Compound  Symmetry  Case  Functional  Remark  Result
NiFeMn  P3m1  neutral Mn_Fe, pure-element reservoirs, 27-atom supercell  PBEsol  -  formation energy -0.14 eV
SnVS₄  -  two-dimensional structure  PBEsol  doubtful: the average over energy may be far from the value at the Fermi level itself, and can even change the other way  N(E) within ~0.4 eV of EF 0.503 states/eV per atom
scandium aluminate  R3c  Ge_Al, 1-in-8 replacement  mBJ  -  total magnetization of the cell 1 Bohr magnetons; maximum site-projected spin moment 0.461 Bohr magnetons
Sc₂YN₃  P3̄m1  O_N (next to 3 Sc and 3 Y), 1-in-12 replacement  vdW-DF  doubtful: it includes the strain energy of another functional's geometry  substitutional energy -3.02 eV